Formula, Symmetry, Case, Method, Result
Ba₂H₃Br, P-3m1, -, r2SCAN+rVV10, computed energy band gap 2.57 eV
CaBiO3, R3, -, "the learned potential PET-MAD, at its own relaxed structure and not DFT's", MLIP equilibrium volume V_0 14.93 A^3/atom; formation energy from geometry optimization with a machine learning interatomic potential alone -2.007 eV per atom; energy above hull (E_hull) from relaxation with only a machine learning interatomic potential 9 meV/atom
Be₄IBrF₆, C2, -, DFT (r2SCAN), atomic volume 17.2 A^3/atom
barium bismuth iodide (Ba₂BiI), R-3m, -, r2SCAN+rVV10, mass density 5.48 g/cc; energy relative to competing phases -16 meV/atom; atomisation energy per atom 3.68 eV per atom
intermetallic MgPdSn, P4/nmm, -, DFT (r2SCAN), atomic volume 20.4 A^3/atom
calcium rhodium oxide (CaRh₂O₄), Pmmn, "temperature: 300, grain: 20", Boltzmann equation in r2SCAN, "directionally averaged lattice thermal conductivity κ_L at room temperature from the r2SCAN phonon BTE 26.73 W/mK; κ_lat along the lowest-conductivity axis (T = 300 K, BTE, r²SCAN) 8.28 W/mK; anisotropy factor κ_lat(max)/κ_lat(min) at room temperature from the BTE with the r2SCAN meta-GGA 5.14; mean relative phonon linewidth at room temperature (BTE, r2SCAN) 0.7 %; coherence fraction κ_C/(κ_P + κ_C) at room temperature from r2SCAN BTE calculations 1 %; phonon thermal conductivity for 20 nm grains at room temperature calculated with r2SCAN 8.4 W/mK"
Li₇NbO₄F₄, Fmm2, -, DD-r2SCANH with spin-orbit coupling, DD-r2SCANH minimum direct gap minus fundamental gap 0.24 eV
titanium tin antimonide (Ti₂SnSb₃), Fmm2, -, DFT (r2SCAN), atomic volume 21.7 A^3/atom
strontium phosphide (Sr₃P₂), P-3m1, -, DFT (r2SCAN), computed smallest direct gap 2.00 eV
magnesium tin fluoride (MgSnF₄), P-1, -, r2SCAN+rVV10, magnetic moment 0.00 μB/atom
potassium titanium sulfide (K₄Ti₃S₁₄), C2/c, -, r2SCANh, computed smallest direct gap 2.13 eV; mass density 2.45 g/cc
TaO₂Br, Cmcm, -, r2SCAN+D4, E_form -2.53 eV per atom
LiSbS₂, I4₁/amd, -, hybrid DFT (HSE06), magnetic moment 0.00 μB/atom
Na₃Tb(BO₃)₂, P2₁2₁2₁, -, DFT (r2SCAN), E_form -2.69 eV per atom
Li4SnSb3, P4/mmm, -, DFT-PBE, magnetic moment 0.00 μB/atom
Bi₂Ge₂TeSe₄, P-3m1, -, r2SCAN+rVV10, E_form -0.28 eV per atom
intermetallic HfFeRu₂, Fm-3m, -, "phonons alone in PBEsol, with the spins held in order, at 300 K", phonon-limited electrical resistivity at room temperature 15.48 uOhm cm; electron mean free path due to electron-phonon scattering at room temperature 28.5 nm
potassium platinum telluride (K₂Pt₃Te₄), Fmmm, -, r2SCAN+rVV10, E_form -0.63 eV per atom
titanium molybdenum nitride (TiMoN₂), P6₃/mmc, -, DFT (r2SCAN), mass density 7.33 g/cc; energy relative to competing phases 202 meV/atom; atomisation energy per atom 6.01 eV per atom; DOS at E_F 0.69 per eV per atom
thorium nickel carbide (Th₂NiC₂), I4/mmm, -, DFT (r2SCAN), "minimum plasma energy ħω_p over all directions 2.21 eV; largest principal value of the plasma frequency tensor 2.77 eV; square root of the Fermi-surface average of v_F² 3.89 10⁵ m/s; bulk resistivity times mean free path, ρ_0λ 35.4 10⁻¹⁶ Ω m²; minimum ρλ over the transport axes 27.3 10⁻¹⁶ Ω m²; highest ρλ among the transport axes 41.5 10⁻¹⁶ Ω m²"
CsTl(NO₃)₂, P-6m2, -, hybrid DFT (HSE06), computed energy band gap 4.53 eV
potassium silver indium selenide (K₂AgIn₃Se₆), C2/c, -, "r2SCAN+rVV10, averaged at 300 K", direction-averaged hole mass 1.27 m₀
Y2MgCBr4, P-3m1, "temperature: 300, mass of: Mg, mass: 190.0", "Boltzmann equation in r2SCAN+rVV10, with Mg's mass set to 190", "orientation-averaged phonon thermal conductivity at room temperature from the Boltzmann transport equation using r²SCAN and a modified mass for one element 4.22 W/mK; lattice thermal conductivity along the most conductive direction at room temperature (BTE, r2SCAN, atomic mass of one element changed) 6.05 W/mK; r2SCAN BTE phonon thermal conductivity κ_ph in the direction of poorest heat conduction at room temperature, with one element assigned a different mass 0.55 W/mK; κ_lat anisotropy ratio (max/min) at room temperature from the r2SCAN phonon BTE with mass substitution on a single element 11.02; orientationally averaged lattice thermal conductivity κ_l at room temperature with monoisotopic elements and mass substitution on one species (Peierls–Boltzmann equation, r2SCAN) 4.28 W/mK; mean fractional linewidth ⟨Γ/ω⟩ at room temperature from the phonon BTE (r2SCAN, one element assigned a different mass) 2.2 %"
SnOBr₂, Immm, -, r2SCAN+rVV10, atomic volume 23.9 A^3/atom